Formula, Case, Method, Remark, Result
amorphous SiO2 with 4.1 OH per nm², "reaction O-[C5H13O2Si]* + HfCl4 → O-HfCl3* + [C5H13O2Si]Cl at a full inhibitor layer of trimethoxy(propyl)silane (bound by Si(nPr)(OMe)3 + H* → SiC5H13O2* + CH4O; 2.8 per nm²), less one molecule per cell,, 1.45 nm² cell, gas at 10 Pa", transition-state theory on r2SCAN+rVV10, not checked against measurements; an unconfirmed saddle; one patch of a glass that a learned potential made; the separated products may be too high; the slab has a lower form; with estimated vibrations, "log10 of the site-normalized net reaction rate in s⁻¹ at 150 °C, with competing channels neglected -12.0; log10 of the site-normalized net reaction rate in s⁻¹ at 250 °C, with competing channels neglected -8.4; log10 of the site-normalized net reaction rate in s⁻¹ at 350 °C, with competing channels neglected -7.1"
clean (0001) surface of ruthenium, "reaction [C2H3O2]* + Ru(cymene)(chd) → [C2H3O2]Ru(cymene)* + chd (Ru(cymene)(chd) = (1,3-cyclohexadiene)(p-cymene)ruthenium) at a full inhibitor layer of acetic acid (bound by AcOH → C2H3O2* + ½ H2; 7.6 per nm²), 1.57 nm² slab cell, gas phase at 10 Pa", transition-state theory on optB88-vdW//r2SCAN+rVV10, "not checked against measurements; a spectator ligand has slipped on or left its metal; from a constrained structure, not a true saddle; the constraint may raise the top; with estimated vibrations", "log10 of the site-normalized net reaction rate in s⁻¹ at 150 °C, with competing channels neglected -31.3; log10 of the site-normalized net reaction rate in s⁻¹ at 250 °C, with competing channels neglected -25.3; log10 of the site-normalized net reaction rate in s⁻¹ at 350 °C, with competing channels neglected -21.3"
a-HfO2 slab with 6.7 surface OH per nm², "reaction Ru(cymene)(chd) → Ru(cymene)* + chd (Ru(cymene)(chd) = (1,3-cyclohexadiene)(p-cymene)ruthenium), 1.19 nm² slab cell, gas phase at 10 Pa", transition-state theory on rev-vdW-DF2//r2SCAN+rVV10, this method missed its lab check on sticking probabilities; a lower path may exist; crowded by its periodic images; one patch of a glass that a learned potential made; with estimated vibrations, "log10 of the site-normalized net reaction rate in s⁻¹ at 150 °C, with competing channels neglected -28.0; log10 of the site-normalized net reaction rate in s⁻¹ at 250 °C, with competing channels neglected -23.2; log10 of the site-normalized net reaction rate in s⁻¹ at 350 °C, with competing channels neglected -19.9; log10 of the site-normalized net reaction rate in s⁻¹ at 450 °C, with competing channels neglected -17.5"
clean (110) surface of tungsten, "reaction Ru(EtCp)2 → C14H17Ru* + H* (by C-H scission; Ru(EtCp)2 = bis(ethylcyclopentadienyl)ruthenium) at a full inhibitor layer of butanethiol (bound by BuSH → C4H9* + S* + ½ H2; 2.7 per nm²), less one molecule per cell,, 1.48 nm² slab cell, gas phase at 10 Pa", transition-state theory on rev-vdW-DF2//r2SCAN+rVV10, not checked against measurements; a spectator ligand has slipped on or left its metal; assumes that the H is carried off; no path to this product was searched; with estimated vibrations, "log10 of the site-normalized net reaction rate in s⁻¹ at 150 °C, with competing channels neglected 0.9; log10 of the site-normalized net reaction rate in s⁻¹ at 250 °C, with competing channels neglected 3.2; log10 of the site-normalized net reaction rate in s⁻¹ at 350 °C, with competing channels neglected 3.5"
"amorphous Si3N4, surface groups: 4.3 NH2/nm² + 4.3 NH/nm²", "reaction N-[C4H8O]* + Hf(OtBu)4 → N-Hf(OtBu)3* + [C4H8O]OtBu* (Hf(OtBu)4 = tetrakis(tert-butoxo)hafnium) at a full inhibitor layer of butanal (bound by butanal → C4H8O*; 0.9 per nm²), 1.16 nm² slab cell, gas phase at 10 Pa", transition-state theory on ωB97M-V//r2SCAN+rVV10, "not checked against measurements; a higher saddle may lie on the way; an unconfirmed saddle; crowded by its periodic images; its edge-sharing tetrahedra may be unusually reactive; one patch of a glass that a learned potential made; the product can fall back, so it assumes a further step that takes 1 s; the slab has a lower form; with estimated vibrations", "log10 of the site-normalized net reaction rate in s⁻¹ at 150 °C, with competing channels neglected -21.5; log10 of the site-normalized net reaction rate in s⁻¹ at 250 °C, with competing channels neglected -18.2; log10 of the site-normalized net reaction rate in s⁻¹ at 350 °C, with competing channels neglected -18.4"
a-Al2O3 slab with 7.2 surface OH per nm², "reaction C2H6ClOSi* + H* → C2H7ClOSi at a full inhibitor layer of dichlorodimethylsilane (bound by SiMe2Cl2 + H* → SiC2H6Cl* + HCl; 3.6 per nm²), A = 1.11 nm² per cell", transition-state theory on HSE06-D3(BJ)//r2SCAN+rVV10, r2SCAN+rVV10 missed its lab check on layers' densities and losses; one patch of a glass that a learned potential made; the loss may only thin the layer; the slab has a lower form, "log10 of the site-normalized net reaction rate in s⁻¹ at 150 °C, with competing channels neglected 2.4; log10 of the site-normalized net reaction rate in s⁻¹ at 250 °C, with competing channels neglected 5.6; log10 of the site-normalized net reaction rate in s⁻¹ at 350 °C, with competing channels neglected 7.5; log10 of the site-normalized net reaction rate in s⁻¹ at 450 °C, with competing channels neglected 8.5"